First-principles data

compound  symmetry  functional  result
triclinic AgFeO4  P-1  r²SCAN+U  mean phonon frequency 343 cm-1; Debye temperature of the mean phonon frequency 658 K; widest phonon gap 570 cm-1; zero point energy 63.7 meV/atom; isochoric specific heat at 298 K 0.514 J/(g K)
orthorhombic Sr4AlRuO8  Cmmm  r²SCAN  mean phonon frequency (Sr) 145 cm-1; mean phonon frequency (Al) 387 cm-1; mean phonon frequency (Ru) 281 cm-1; mean phonon frequency (O) 400 cm-1
orthorhombic barium yttrium oxide (BaY2O4)  Pnma  r²SCAN  mean phonon frequency (Ba) 112 cm-1; mean phonon frequency (Y) 190 cm-1; mean phonon frequency (O) 358 cm-1
CaSnN2  R-3m  r²SCAN  mean phonon frequency (Ca) 235 cm-1; mean phonon frequency (Sn) 176 cm-1; mean phonon frequency (N) 457 cm-1
CaMn(BO3)2  R-3  r²SCAN+U  mean phonon frequency (Ca) 208 cm-1; mean phonon frequency (Mn) 348 cm-1; mean phonon frequency (B) 883 cm-1; mean phonon frequency (O) 521 cm-1
monoclinic CaMg2Al2N4  Cm  r²SCAN  mean phonon frequency (Ca) 197 cm-1; mean phonon frequency (Mg) 354 cm-1; mean phonon frequency (Al) 424 cm-1; mean phonon frequency (N) 526 cm-1
1T-hafnium disulfide  -  r²SCAN+rVV10  mean phonon frequency (Hf) 112 cm-1; mean phonon frequency (S) 265 cm-1
MgMnTi2O6  R3  r²SCAN+U  mean phonon frequency (Mg) 308 cm-1; mean phonon frequency (Mn) 196 cm-1; mean phonon frequency (Ti) 326 cm-1; mean phonon frequency (O) 442 cm-1
fergusonite terbium tantalate  -  r²SCAN  mean phonon frequency (Tb) 142 cm-1; mean phonon frequency (Ta) 186 cm-1; mean phonon frequency (O) 459 cm-1
hexagonal FePd5  P-62m  r²SCAN  mean phonon frequency (Fe) 143 cm-1; mean phonon frequency (Pd) 145 cm-1
monoclinic Gd5As2O10I  C2/m  r²SCAN  mean phonon frequency (Gd) 132 cm-1; mean phonon frequency (As) 246 cm-1; mean phonon frequency (O) 395 cm-1; mean phonon frequency (I) 88 cm-1
orthorhombic CaV2O5  Pmmn  r²SCAN+U  mean phonon frequency (Ca) 206 cm-1; mean phonon frequency (V) 369 cm-1; mean phonon frequency (O) 442 cm-1